First-principles data

Formula & Space group & Case & Functional & Remark & E$_{form}$ [eV/atom] \\
\hline
AlBP$_2$ & P3m1, #156 & - & r²SCAN & - & -0.29 \\
LiCuI$_2$ & Pmn2$_1$, #31 & - & GGA-PBEsol & - & -0.81 \\
Ta$_2$VC$_3$ & P$\bar{3}$m1, #164 & - & r²SCAN & - & -0.65 \\
InCu$_3$O$_2$ & Pmma, #51 & - & GGA-PBE & - & -0.39 \\
PbCdSe$_2$ & Cm, #8 & - & r²SCAN+rVV10 & doubtful: it includes the strain energy of another functional's geometry & -0.52 \\
Li$_6$NBr$_3$ & I4/m, #87 & started as I4/m & SevenNet-l3i5+D3(BJ) (machine-learned potential) & - & -1.22 \\
Li3Au5 & P3m1 & - & WC & doubtful: it includes the strain energy of another functional's geometry & -0.20 \\
TaGe$_2$Sb & R3m, #160 & - & LDA & - & 0.22 \\
SnGe$_2$Te$_3$ & P1, #1 & P1 order with 50% unlike pairs & PET-OMat-S (machine-learned potential) & - & -0.16 \\
Ba$_3$Al$_2$TiO$_8$ & Cm, #8 & - & GGA-PBE & doubtful: it includes the strain energy of another functional's geometry & -2.73 \\
Ga$_3$PAs$_2$ & P3m1, #156 & - & PBE+D3(BJ) & doubtful: it includes the strain energy of another functional's geometry & -0.32 \\
HfW$_2$Ge$_3$Si$_3$ & I4mm, #107 & - & MS2 & doubtful: it includes the strain energy of another functional's geometry & -0.17 \\
HfZr4O10 & I4/mmm & - & GGA-PBE & doubtful: it includes the strain energy of another functional's geometry & -3.44 \\
Fe$_5$CoNi$_4$ & C2/m, #12 & - & PET-OMat-S (machine-learned potential) & - & -0.04 \\
Sc2LaAlO6 & R3 & - & MACE-MPA-0 (machine-learned potential) & - & -3.42 \\
Sn$_3$Ge$_2$C$_9$ & R3m, #160 & - & GGA-PBE & - & 1.00 \\